Relaxed structures from a DFT study of interstitial Na in GaAl3P4 (P-43m)

They can include metastable forms and reference structures, such as a clean host or a free molecule. Learned potentials proposed many of the starting structures, and made any amorphous part.

A periodic cell (Al18Ga6NaP24, charge +1), relaxed in r2SCAN:
49
Lattice="-5.4726 -5.4726 5.4726 -5.4726 5.4726 5.4726 -5.4726 0 -10.9453" pbc="T T T"
P -6.857 1.353 -6.858
Al -8.34 -2.641 -5.604
Ga -5.501 0.002 -5.473
Al -8.235 2.716 -5.499
P -9.595 -4.135 -4.133
P -6.857 -1.383 -4.119
P -9.595 1.353 -4.124
P -4.115 1.353 -4.119
Al -10.979 -2.775 -2.783
Al -8.211 0.004 -2.769
Al -2.722 0.014 -2.757
Al -10.978 2.701 -2.763
Al -5.477 2.714 -2.742
Al -5.371 -2.64 -2.637
P -9.529 -1.456 -1.459
P -12.35 1.341 -1.405
P -6.856 1.353 -1.383
P -4.052 -1.309 -1.317
P -9.653 4.019 -1.315
Ga -10.845 -0.137 -0.133
Al -8.204 -2.775 -0.01
Ga -5.492 0.018 0.012
Al -8.201 2.706 0.01
P -6.866 -1.378 1.338
Na -12.309 1.33 1.335
P -12.333 -1.41 1.357
P -9.571 1.343 1.367
P -4.118 1.387 1.354
P -6.854 4.096 1.357
Al -5.504 -2.751 2.69
Al -8.216 -0.027 2.736
Al -2.745 0.017 2.693
Al -5.491 2.73 2.727
Al -13.807 -0.132 2.83
P -4.182 -1.309 4.019
P -6.841 -4.1 4.088
P -9.586 -1.389 4.085
P -12.313 1.34 4.091
P -6.87 1.371 4.088
P -4.123 4.084 4.086
Al -8.222 -2.744 5.448
Ga -5.492 5.447 5.437
Ga -10.942 -0.031 5.459
Ga -5.519 0.012 5.462
Al -8.206 2.723 5.485
P -6.859 -1.383 6.82
P -9.592 1.356 6.823
P -6.845 4.098 6.838
Al -8.244 -0.032 8.18

A periodic cell (Al18Ga6NaP24, charge +1), relaxed in r2SCAN:
49
Lattice="-5.4726 -5.4726 5.4726 -5.4726 5.4726 5.4726 -5.4726 0 -10.9453" pbc="T T T"
Al -8.153 -0.056 -8.181
P -6.832 1.368 -6.857
Al -8.201 -2.755 -5.495
Ga -5.479 -0.009 -5.505
Al -8.201 2.727 -5.496
P -9.565 -4.103 -4.117
P -12.281 -1.355 -4.101
P -6.832 -1.385 -4.143
P -9.574 1.368 -4.14
Al -10.933 -2.751 -2.75
Al -8.253 -0.059 -2.816
Al -10.943 2.722 -2.773
Al -2.776 0.051 -2.708
P -6.899 1.316 -1.461
P -6.846 -4.094 -1.404
P -15.023 -1.354 -1.37
P -9.58 -1.38 -1.389
P -4.094 -1.396 -1.397
P -12.31 1.371 -1.403
P -9.596 4.116 -1.421
Al -8.206 -2.737 -0.034
Ga -5.465 -0.081 -0.022
Ga -16.393 -0.005 0.001
Ga -10.955 -0.004 -0.049
Al -8.308 2.737 -0.037
Na -5.478 2.736 -0.029
P -9.567 -4.117 1.316
P -12.325 -1.353 1.324
P -9.602 1.354 1.34
P -6.836 -1.397 1.353
P -4.038 1.321 1.409
P -6.905 4.152 1.407
Al -10.937 -2.731 2.611
Al -5.453 -2.739 2.724
Al -13.677 0.001 2.71
Al -8.155 0.048 2.66
Al -10.949 2.734 2.705
Al -5.462 2.746 2.81
P -9.496 -1.329 4.019
P -6.801 -4.118 4.089
P -4.096 -1.385 4.097
P -6.837 1.359 4.104
Ga -10.937 0.079 5.449
Al -8.097 -2.735 5.464
Ga -5.455 -0.008 5.453
Al -8.2 2.734 5.458
P -9.557 1.377 6.833
P -6.826 4.092 6.811
Al -8.197 -0.001 8.19

A periodic cell (Al18Ga6NaP24, charge +1), relaxed in r2SCAN:
49
Lattice="-5.4726 -5.4726 5.4726 -5.4726 5.4726 5.4726 -5.4726 0 -10.9453" pbc="T T T"
P -6.837 -1.353 -9.569
P -6.861 1.395 -6.858
Ga -5.488 0.015 -5.553
Al -8.262 -2.779 -5.526
Al -8.216 2.75 -5.477
Ga -10.94 5.47 -5.467
P -9.591 -4.101 -4.102
P -6.914 -1.42 -4.148
P -9.606 1.396 -4.131
Al -10.96 -2.728 -2.756
Al -8.312 0.026 -2.744
Na -5.466 0.018 -2.745
Al -2.633 0.026 -2.737
Al -10.957 2.746 -2.742
P -15.049 -1.358 -1.366
P -9.609 -1.363 -1.375
P -12.317 1.371 -1.388
P -9.581 4.111 -1.385
P -4.041 -1.42 -1.327
P -6.905 1.444 -1.324
Al -8.16 -2.667 -0.056
Ga -10.964 0.014 -0.013
Ga -5.461 0.017 0.076
Al -8.256 2.798 0.052
P -9.51 -4.019 1.318
P -6.837 -1.359 1.383
P -12.335 -1.337 1.353
P -9.574 1.35 1.358
P -4.086 1.394 1.382
P -6.81 4.108 1.37
Al -5.463 -2.727 2.739
Al -10.945 -2.62 2.735
Al -13.696 0.014 2.731
Al -8.198 0.015 2.742
Al -2.737 0.005 2.734
Al -10.95 2.65 2.738
Al -5.46 2.743 2.752
P -6.815 -4.078 4.126
P -4.109 -1.352 4.093
P -9.556 -1.338 4.119
P -12.32 1.349 4.115
P -6.83 1.372 4.099
Al -8.202 -2.724 5.474
Ga -10.929 0.015 5.483
Ga -5.48 -0.003 5.464
Al -8.16 2.696 5.522
P -6.846 -1.356 6.835
P -9.576 1.371 6.857
Al -8.211 -0.004 8.208

A periodic cell (Al36Ga12NaP48, charge +1), relaxed in r2SCAN:
97
Lattice="5.4726 10.9453 5.4726 5.4726 5.4726 -10.9453 -5.4726 10.9453 -5.4726" pbc="T T T"
Al 2.734 21.88 -13.677
Al 2.62 16.292 -13.565
P 4.093 12.314 -12.321
P 1.295 14.973 -12.239
Ga 5.452 10.965 -10.934
Al 2.746 13.65 -10.917
Ga -0.024 16.423 -10.914
Al 2.733 19.147 -10.943
Ga 5.453 21.912 -10.915
P 4.114 9.561 -9.587
P 1.365 12.297 -9.568
P -1.377 15.034 -9.571
P 4.105 15.039 -9.574
P 1.371 17.781 -9.572
P 4.101 20.509 -9.576
P 6.846 23.262 -9.565
Al 5.479 8.203 -8.205
Al 2.769 10.947 -8.233
Al 0.008 13.679 -8.21
Al 5.482 13.673 -8.211
Al 2.74 16.409 -8.209
Al 0.003 19.145 -8.204
Al 5.472 19.143 -8.21
Al 2.728 21.873 -8.209
Al 8.202 21.876 -8.204
Al 5.44 24.594 -8.214
P 4.11 6.825 -6.853
P 1.444 9.499 -6.915
P -1.379 12.308 -6.86
P 6.844 9.567 -6.841
P 4.107 12.312 -6.848
P 1.373 15.042 -6.843
P 6.843 15.038 -6.845
P 4.103 17.779 -6.847
P 1.366 20.511 -6.841
P 6.839 20.509 -6.843
P 4.088 23.24 -6.839
Ga 0.126 10.822 -5.594
Al -2.851 13.791 -5.59
Al 2.769 8.177 -5.463
Ga 5.477 10.942 -5.476
Al 2.747 13.68 -5.48
Al 8.206 13.669 -5.476
Ga 0.008 16.414 -5.481
Ga 5.476 16.407 -5.484
Al 2.736 19.142 -5.479
Al 8.21 19.143 -5.482
Ga 5.473 21.878 -5.478
P 1.368 6.842 -4.112
P -1.37 9.559 -4.102
P 4.113 9.568 -4.109
P -4.1 12.304 -4.109
Na -1.346 12.291 -4.122
P 1.391 12.309 -4.094
P 6.845 12.304 -4.105
P -1.366 15.041 -4.107
P 4.111 15.039 -4.111
P 9.575 15.038 -4.109
P 1.371 17.78 -4.106
P 6.852 17.768 -4.117
P 4.105 20.511 -4.111
Al 2.747 5.486 -2.759
Al 2.766 16.432 -2.755
Al 5.468 19.119 -2.773
Al 2.728 21.868 -2.751
Al 0.009 8.198 -2.728
Al 2.753 10.924 -2.728
Al 5.477 13.671 -2.742
Al 8.208 16.399 -2.74
Al 0 19.144 -2.742
Al 0.121 13.793 -2.618
P 1.296 4.165 -1.441
P 4.101 6.835 -1.372
P 1.371 9.569 -1.37
P -1.366 12.306 -1.372
P 4.107 12.31 -1.373
P 6.842 15.038 -1.374
P -1.371 17.782 -1.376
P 4.111 17.791 -1.371
P 1.367 20.512 -1.372
P 1.441 15.118 -1.295
Al 2.74 8.202 -0.001
Ga 0.008 10.929 0.007
Ga 5.471 10.933 -0.002
Al 2.762 13.659 0.024
Al 8.202 13.67 -0.003
Ga 5.48 16.41 -0.01
Al 2.729 19.143 -0.008
P 1.377 6.833 1.367
P 4.105 9.566 1.365
P 1.371 12.306 1.371
P 6.841 12.305 1.367
P 4.105 15.056 1.365
Al 2.737 10.926 2.732
Al 5.447 13.658 2.708
P 4.1 12.304 4.096
Ga 5.465 10.93 5.463

A periodic cell (Al18Ga6NaP24, charge +1), relaxed in r2SCAN with forces of up to 0.11 eV/Å left:
49
Lattice="-5.4726 -5.4726 5.4726 -5.4726 5.4726 5.4726 -5.4726 0 -10.9453" pbc="T T T"
P -6.918 1.362 -6.838
Al -8.265 -2.728 -5.552
Ga -5.463 0.059 -5.524
Al -8.269 2.736 -5.471
P -9.683 -4.166 -4.152
P -6.821 -1.305 -4.158
P -9.64 1.383 -4.112
P -4.147 1.364 -4.076
Al -11.088 -2.732 -2.736
Na -8.242 -2.731 -2.733
Al -2.77 -0.006 -2.726
Al -8.255 0.09 -2.73
Al -10.999 2.74 -2.735
Al -5.509 2.737 -2.718
P -12.361 1.363 -1.381
P -9.623 4.076 -1.356
P -4.123 -1.354 -1.337
P -9.684 -1.311 -1.304
P -6.871 1.382 -1.349
Ga -5.511 0.003 0.01
Al -8.237 2.737 0.015
Al -8.245 -2.729 0.093
Ga -11.04 0.056 0.063
P -12.353 -1.398 1.369
P -6.867 -1.352 1.393
P -1.428 -1.38 1.381
P -9.59 1.362 1.38
P -4.15 1.371 1.368
P -6.884 4.089 1.394
Al -5.519 -2.744 2.743
Al -13.727 -0.085 2.739
Al -2.796 -0.001 2.724
Al -5.516 2.716 2.744
Al -8.239 -0.002 2.762
Al -10.893 2.745 2.753
P -6.89 -4.105 4.101
P -9.605 -1.38 4.107
P -4.171 -1.352 4.092
P -6.886 1.37 4.119
P -4.146 4.089 4.093
P -12.298 1.304 4.168
Ga -5.569 5.411 5.424
Al -8.255 -2.751 5.471
Ga -10.935 -0.062 5.535
Ga -5.526 0.002 5.477
Al -8.251 2.722 5.488
P -6.911 -1.357 6.826
P -9.619 1.37 6.859
Al -8.264 -0.005 8.211

A periodic cell (Al18Ga6NaP24, charge +1), relaxed in HSE06:
49
Lattice="-5.4726 -5.4726 5.4726 -5.4726 5.4726 5.4726 -5.4726 0 -10.9453" pbc="T T T"
P -6.858 1.361 -6.854
Al -8.347 -2.637 -5.613
Ga -5.508 0.002 -5.468
Al -8.233 2.721 -5.493
P -9.584 -4.13 -4.129
P -6.857 -1.399 -4.119
P -9.591 1.355 -4.12
P -4.117 1.357 -4.119
Al -10.981 -2.776 -2.786
Al -8.201 0.003 -2.775
Al -2.718 0.016 -2.765
Al -10.984 2.701 -2.768
Al -5.481 2.721 -2.749
Al -5.365 -2.637 -2.629
P -9.512 -1.469 -1.471
P -12.341 1.344 -1.393
P -6.855 1.359 -1.389
P -4.042 -1.3 -1.309
P -9.666 4.005 -1.303
Ga -10.838 -0.148 -0.14
Al -8.196 -2.778 -0.006
Ga -5.499 0.02 0.013
Al -8.2 2.701 0.014
P -6.865 -1.378 1.348
Na -12.311 1.331 1.335
P -12.334 -1.398 1.356
P -9.585 1.345 1.364
P -4.117 1.382 1.354
P -6.849 4.092 1.356
Al -5.509 -2.762 2.693
Al -8.223 -0.023 2.732
Al -2.74 0.02 2.695
Al -5.486 2.729 2.727
Al -13.816 -0.141 2.836
P -4.195 -1.301 4.009
P -6.847 -4.107 4.094
P -9.59 -1.388 4.083
P -12.32 1.338 4.079
P -6.869 1.367 4.079
P -4.115 4.085 4.085
Al -8.225 -2.744 5.449
Ga -5.483 5.449 5.441
Ga -10.946 -0.025 5.456
Ga -5.522 0.017 5.467
Al -8.202 2.715 5.483
P -6.863 -1.382 6.822
P -9.59 1.353 6.824
P -6.85 4.1 6.831
Al -8.236 -0.024 8.186

A periodic cell (Al18Ga6NaP24, net moment 1 μB), relaxed in HSE06:
49
Lattice="-5.4726 -5.4726 5.4726 -5.4726 5.4726 5.4726 -5.4726 0 -10.9453" pbc="T T T"
P -6.853 1.358 -6.852
Al -8.34 -2.636 -5.609
Ga -5.503 -0.019 -5.472
Al -8.241 2.725 -5.504
P -9.589 -4.132 -4.127
P -6.86 -1.39 -4.117
P -9.588 1.356 -4.118
P -4.12 1.356 -4.123
Al -10.986 -2.769 -2.79
Al -8.209 -0.012 -2.769
Al -2.728 0.021 -2.764
Al -10.986 2.708 -2.768
Al -5.471 2.724 -2.739
Al -5.368 -2.637 -2.636
P -9.522 -1.47 -1.464
P -12.34 1.34 -1.399
P -6.86 1.358 -1.391
P -4.053 -1.302 -1.316
P -9.656 4.008 -1.312
Ga -10.85 -0.174 -0.129
Al -8.196 -2.77 -0.003
Ga -5.498 0.029 0.009
Al -8.197 2.71 0.018
P -6.861 -1.375 1.344
Na -12.308 1.328 1.332
P -12.336 -1.417 1.359
P -1.379 -1.371 1.362
P -9.579 1.342 1.359
P -4.116 1.387 1.357
P -6.851 4.098 1.362
Al -5.502 -2.76 2.693
Al -8.224 -0.019 2.726
Al -2.738 0.025 2.701
Al -5.492 2.721 2.728
Al -13.804 -0.154 2.827
P -4.183 -1.303 4.017
P -6.843 -4.102 4.086
P -9.58 -1.386 4.086
P -12.32 1.338 4.086
P -6.877 1.372 4.085
P -4.123 4.088 4.081
Al -8.22 -2.754 5.447
Ga -5.486 5.455 5.443
Ga -10.945 -0.022 5.455
Ga -5.516 0.024 5.465
Al -8.209 2.716 5.484
P -6.863 -1.378 6.816
P -9.59 1.356 6.825
Al -8.234 -0.022 8.188

A periodic cell (Al18Ga6NaP24, charge +1), relaxed in DD-RSH-CAM:
49
Lattice="-5.4726 -5.4726 5.4726 -5.4726 5.4726 5.4726 -5.4726 0 -10.9453" pbc="T T T"
P -6.861 1.364 -6.857
Al -8.347 -2.636 -5.612
Ga -5.508 0.003 -5.468
Al -8.231 2.723 -5.492
P -9.581 -4.128 -4.127
P -6.858 -1.403 -4.118
P -9.588 1.359 -4.117
P -4.115 1.361 -4.116
Al -10.98 -2.777 -2.787
Al -8.2 0.003 -2.777
Al -2.718 0.016 -2.766
Al -10.985 2.7 -2.767
Al -5.483 2.723 -2.75
Al -5.367 -2.637 -2.629
P -9.506 -1.474 -1.476
P -12.343 1.346 -1.39
P -6.858 1.363 -1.392
P -4.039 -1.302 -1.311
P -9.664 4.002 -1.305
Ga -10.835 -0.151 -0.142
Al -8.195 -2.779 -0.006
Ga -5.5 0.02 0.012
Al -8.201 2.699 0.016
Na -12.311 1.332 1.335
P -12.337 -1.395 1.359
P -6.868 -1.38 1.35
P -9.587 1.347 1.366
P -4.114 1.384 1.356
P -6.852 4.089 1.358
Al -5.509 -2.762 2.692
Al -8.225 -0.022 2.731
Al -2.74 0.02 2.695
Al -5.486 2.729 2.726
Al -13.817 -0.14 2.837
P -4.193 -1.303 4.006
P -6.849 -4.105 4.092
P -9.588 -1.39 4.08
P -12.322 1.34 4.075
P -6.872 1.369 4.076
P -4.112 4.083 4.083
Al -8.225 -2.743 5.449
Ga -5.484 5.448 5.441
Ga -10.946 -0.025 5.457
Ga -5.522 0.017 5.468
Al -8.201 2.714 5.483
P -6.866 -1.385 6.825
P -9.586 1.355 6.827
P -6.852 4.097 6.834
Al -8.235 -0.023 8.188

A periodic cell (Al18Ga6NaP24, net moment 1 μB), relaxed in DD-RSH-CAM:
49
Lattice="-5.4726 -5.4726 5.4726 -5.4726 5.4726 5.4726 -5.4726 0 -10.9453" pbc="T T T"
P -6.855 1.362 -6.854
Al -8.341 -2.635 -5.607
Ga -5.503 -0.018 -5.472
Al -8.239 2.727 -5.503
P -9.586 -4.13 -4.125
P -6.862 -1.394 -4.115
P -9.584 1.36 -4.115
P -4.118 1.361 -4.12
Al -10.985 -2.769 -2.791
Al -8.208 -0.012 -2.77
Al -2.728 0.022 -2.765
Al -10.986 2.707 -2.767
Al -5.472 2.726 -2.74
Al -5.37 -2.636 -2.636
P -9.517 -1.474 -1.469
P -12.342 1.344 -1.396
P -6.863 1.362 -1.394
P -4.049 -1.305 -1.318
P -9.654 4.004 -1.313
Ga -10.848 -0.175 -0.131
Al -8.195 -2.77 -0.004
Ga -5.5 0.029 0.008
Al -8.197 2.709 0.018
P -6.864 -1.378 1.347
Na -12.309 1.329 1.333
P -12.338 -1.414 1.361
P -1.382 -1.375 1.365
P -9.581 1.346 1.361
P -4.114 1.388 1.359
P -6.853 4.095 1.365
Al -5.502 -2.762 2.692
Al -8.226 -0.017 2.724
Al -2.737 0.025 2.701
Al -5.492 2.719 2.728
Al -13.805 -0.153 2.828
P -4.182 -1.305 4.013
P -6.845 -4.101 4.084
P -9.577 -1.388 4.084
P -12.323 1.341 4.083
P -6.88 1.372 4.082
P -4.12 4.086 4.078
Al -8.221 -2.755 5.447
Ga -5.485 5.454 5.444
Ga -10.946 -0.022 5.454
Ga -5.515 0.024 5.466
Al -8.208 2.713 5.484
P -6.866 -1.38 6.818
P -9.587 1.356 6.828
Al -8.232 -0.021 8.191
